Calculated properties

At the DFT (LDA) level, WSiGe (space group #38) shows a density of electronic states g(E) within roughly 0.4 eV on either side of the Fermi level of 0.380 states/eV per atom.
At the HSE03 level, neutral B at an interstitial site (B_i) in ScCu2Zn10 (space group #2) (26-atom cell) shows a density of electronic states g(E) within roughly 0.4 eV on either side of the Fermi level of 0.213 states/eV per atom.
According to mTASK, As substituting for Sb in Ga2SbS4 (space group I4/m) (1 in 4) (remark: doubtful: the average over energy may be far from the value at the Fermi level itself, and can even change the other way) has a density of electronic states g(E) within roughly 0.4 eV on either side of the Fermi level of 0.383 states/eV per atom.
According to DFT-PBEsol, Sr-site Eu (Eu_Sr) in ordered Sr0.5Ca0.5N2 (space group #5) (1 in 4) has a density of electronic states g(E) within roughly 0.4 eV on either side of the Fermi level of 0.487 states/eV per atom, a spin polarization P close to the Fermi level of 10.30 %, a M_tot per cell of 6.118 μB and a largest local spin magnetic moment μ_spin of 6.364 μB.
According to mBEEF, Sc4AuAg2In (space group #166) has a density of electronic states g(E) within roughly 0.4 eV on either side of the Fermi level of 0.701 states/eV per atom.
According to DFT-HSE06, Cr-site W (W_Cr) in Hf2TiCrN4 (space group #119) (1 in 4) has a density of electronic states g(E) within roughly 0.4 eV on either side of the Fermi level of 0.261 states/eV per atom, a spin polarization P close to the Fermi level of 4.40 % and a largest local spin magnetic moment μ_spin of 3.085 μB.
At the DFT-PBEsol level, a neutral Sn vacancy (V_Sn) in Ti3SnC (space group #63) (30-atom cell) shows a density of electronic states g(E) within roughly 0.4 eV on either side of the Fermi level of 0.755 states/eV per atom.
According to rMS-RPBEl, neutral N at an interstitial site (N_i) in Cr5S8 (space group #12) (26-atom cell) (remark: not the ground state) has a density of electronic states g(E) within roughly 0.4 eV on either side of the Fermi level of 0.283 states/eV per atom, a spin polarization P close to the Fermi level of 55.75 %, a M_tot per cell of 25.05 μB and a largest local spin magnetic moment μ_spin of 2.805 μB.
At the OFR2 level, Co-site Rh (Rh_Co) in ZrIrCo4 (space group #216) (1 in 16) shows a density of electronic states g(E) within roughly 0.4 eV on either side of the Fermi level of 1.185 states/eV per atom, a spin polarization P close to the Fermi level of -58.39 %, a M_tot per cell of 24.45 μB and a largest local spin magnetic moment μ_spin of 1.581 μB.
According to r2SCAN+SOC, S-site As (As_S) (site 3 of 4) in TaSn3S8 (space group #12) (1 in 24) has a density of electronic states g(E) within roughly 0.4 eV on either side of the Fermi level of 0.159 states/eV per atom.
At the DFT-PBEsol level, Al-site Ge (Ge_Al) in Pt2PdAl (space group #69) (1 in 8) shows a density of electronic states g(E) within roughly 0.4 eV on either side of the Fermi level of 0.531 states/eV per atom.
According to DFT-r2SCAN, a neutral Sr vacancy (V_Sr) in SrNbO3 (space group #167) (40-atom cell) (remark: doubtful) has a density of electronic states g(E) within roughly 0.4 eV on either side of the Fermi level of 0.241 states/eV per atom.
At the HISS level, P-site S (S_P) (next to 3 Ta and 3 W) in TaW2MoP4 (space group #187) (1 in 16) shows a density of electronic states g(E) within roughly 0.4 eV on either side of the Fermi level of 0.308 states/eV per atom.
According to r2SCAN+rVV10, Rh-site Pt (Pt_Rh) in MgRh2In (space group #225) (1 in 16) has a density of electronic states g(E) within roughly 0.4 eV on either side of the Fermi level of 0.303 states/eV per atom.
At the MS-PBEl level, Pt2S3 (space group #166) shows a density of electronic states g(E) within roughly 0.4 eV on either side of the Fermi level of 0.237 states/eV per atom.
According to DFT-r2SCAN, neutral Ca on the Au site (Ca_Au) in CaMg2Au2 (space group #123) (30-atom cell) has a density of electronic states g(E) within roughly 0.4 eV on either side of the Fermi level of 0.465 states/eV per atom.